First-principles data

Calculations on Mg at the fcc Cu Σ13 (320)[001] symmetric tilt boundary (solute concentration at the boundary of 1 atom/0.69 nm²) with GGA-PBEsol (remark: only its sign in r2SCAN was checked against measurements) yield a free-surface minus interface segregation energy per solute atom (Rice-Wang, negative = embrittling), with the solute at its as-cleaved surface site of -0.22 eV.
With r²SCAN, we obtain for Co segregated at the Σ5 (310)[001] symmetric tilt grain boundary in fcc Ir (solute swapped for an Ir atom 1.8 Å from the plane of the boundary, one per 0.94 nm² of boundary area) (remark: this method missed its lab check) an energy of the segregated solute minus that of the solute on a substitutional site in bulk Ir of -0.04 eV.